Simulation summary

Crystal, Symmetry, Method, Result
BiGa2Te4, I4/m, DFT-HSE06, calculated lowest direct bandgap 1.04 eV
Sr2Ca2CuCo3O12, Pm, r2SCAN+U, copper site moment -0.21 Bohr magnetons
Na2MnSnCl6, "R3, No. 146", r2SCAN+U+rVV10, me* (∥ ab) 3.2 mₑ; c-axis electron effective mass 2.5 mₑ
Y3NiIn2Ga3, "P-62m, No. 189", DFT-r2SCAN, EFG Vzz (Y) -3.69 ×10²¹ V/m²; ηQ(Y) 0.07; EFG Vzz (Ni) 2.58 ×10²¹ V/m²; ηQ(Ni) 0.00; magnitude of CQ(Ni) 10.1 MHz; highest Ni NQR frequency 5.05 MHz
CuAu3GaAl, "P21/m, No. 11", DFT-r2SCAN, energy width ΔE of the hyperbolic window 0.00 eV; absorptive part ε2 of the interband dielectric function averaged from 800 to 2500 nm 60
Y4N2Te2S, "C2/m, No. 12", DFT-r2SCAN, compression modulus 68 GPa
K3NaHf2S6, "C2/m, No. 12", DFT-r2SCAN, shortest Hf–S distance 2.57 Å; shortest Na–S distance 2.83 Å; shortest K–S distance 3.02 Å
CdCrSnS4, "Imma, No. 74", DFT-r2SCAN, calculated band gap 0.0 eV
Ca2Pt4Al3Ge, "P-4m2, No. 115", DFT-r2SCAN, bulk resistivity times mean free path along the axis where the product is largest 33.5 ×10⁻¹⁶ Ω m²
Mg2NiNb2O8, "C2/c, No. 15", r2SCAN+U shifted to the HSE06 gap, threshold energy for direct absorption of 1 per micrometer 4.89 eV; calculated energy difference ΔE (absorption onset minus band gap) 0.37 eV; threshold energy for direct absorption of 10 per micrometer 5.03 eV; absorption coefficient at 589 nm from direct transitions 0.00 per μm; ideal PCE at 0.5 μm absorber thickness (direct transitions only) 0.0 %
Na3Tl2AcO6, "C2/m, No. 12", r2SCAN shifted to the HSE06 gap, calculated energy difference ΔE (absorption onset minus band gap) 0.60 eV; threshold energy for direct absorption of 10 per micrometer 3.25 eV; absorption coefficient at 589 nm from direct transitions 0.00 per μm; ideal PCE at 0.5 μm absorber thickness (direct transitions only) 11.3 %
Rb3PbCr2Br9, "Cm, No. 8", DFT-HSE06, calculated lowest direct bandgap 1.91 eV; calculated E_gap with SO coupling 1.76 eV
RbIBr, "I4/mmm, No. 139", DFT-HSE06, calculated lowest direct bandgap 2.83 eV; calculated E_gap with SO coupling 2.56 eV; calculated minimum direct band gap with spin-orbit coupling 2.56 eV
CoCu, P3m1, DFT-r2SCAN, "normalized volume derivative of the magnetic moment, (V/M)(dM/dV) 0.45; inverse volume compressibility 184 GPa"
Ni8Si2Sb, "C2/m, No. 12", DFT-r2SCAN, "ħω_p (intraband, unscreened) 3.51 eV; smallest principal Drude plasma energy ħω_p 2.79 eV; lowest plasmon excitation energy 18.60 eV; −ε′/ε″ (633 nm) 0.09; αs (opaque sample) 42 %; visible light transmittance of a 10 nm film 27 %"
LaNiPd2Ga4, "R-3m, No. 166", DFT-r2SCAN, "bare plasma frequency ωpl 4.86 eV; vF,rms 5.78 ×10⁵ m/s; ρ0λ product 13.0 ×10⁻¹⁶ Ω m²; ωp,min 2.88 eV; maximum plasma frequency 5.59 eV; resistivity–mean free path product along the best axis 10.1 ×10⁻¹⁶ Ω m²"